r2SCAN gives Mg at the Σ11 (113)[1-10] symmetric tilt grain boundary in fcc Al (substituting for Al, 2.52 solute atoms per nm²) a shortest Mg-Al distance of 2.86 Å and an expansion normal to the boundary, relative to the clean one of 0.09 Å.